## O5Ta2 [#65], Ti-on-Ta substitution (Ti_{Ta}), on 1 of 8 sublattice sites
revPBE results
remark: doubtful: it includes the strain energy of another functional's geometry
substitution energy: 1.59 eV

## ordered Sn0.2Si0.1Ge0.7 [#8]
r2SCAN results
atomic volume: 24.8 A^3/atom

## Al3GaO12Zn6 [#6]
LDA results
E_form: -2.22 eV per atom

## (11-20) AlInN3Sc surface [#156], 7.9 Å thick film
PW91 results
IP: 3.93 eV

## K8O12Si3Sn [#6]
PBEsol results
density: 3.293 g cm⁻³
mean nearest-neighbour distance: 2.060 Å
lattice parameter a: 5.192 Å
lattice parameter b: 9.872 Å
unit cell dimension c: 6.963 Å
β (conventional cell): 90.18 deg

## (100) IrRu3 surface [#44], 4.0 Å thick film
PBEsol results
E_surf: 3.61 J/m2

## Ga2InP3 [#156]
B3LYP results
theoretical maximum bandgap in the neighbourhood of the Fermi energy: 2.172 eV
theoretical ε(lowest unoccupied) − ε(highest occupied): 2.172 eV

## BiSbTe3 [#12], neutral Te vacancy (V_{Te}) (next to 6 Sb), pure-element reservoirs, 30-atom supercell
PET-OMat-S (machine-learned potential) results
remark: doubtful: it includes the strain energy of another functional's geometry
ΔEf: 1.34 eV

## α-N4Si3, Bi-on-Si substitution (Bi_{Si}) (site 1 of 2), on 1 of 12 sublattice sites
MACE-MPA-0+D3(BJ) (machine-learned potential) results
substitution energy: 7.24 eV

## O9Sc4Y2 [#146]
PBEsol results
lattice parameter a: 5.960 Å
unit cell dimension c: 17.15 Å

## ordered Sb2S1.5Te1.5 [#8], two-dimensional (2D) nanosheet, 1-layer-thick film
HSE06@PBE results
theoretical bandgap: 1.04 eV

## TiHfZrNbO8 [Pmmm]
rSCAN results
maximum atom-resolved spin moment: 0.424 μB

## ordered W0.75Mo0.25S2 [#187], neutral interstitial Cu (Cu_{i}), pure-element reservoirs, 48-atom supercell
PET-OMat-S+D3(BJ) (machine-learned potential) results
ΔEf: 1.06 eV

## Ge2Si2TaW [#8]
r2SCAN results
atomic volume: 14.7 A^3/atom

## (100) AsSiTa surface [#129], 8.7 Å thick film
LDA results
electron work function: 4.82 eV

## InScN2 [P3m1], (11-20) surface, 5.3 Å film
AM05 results
E_vac − E_CBM: 3.17 eV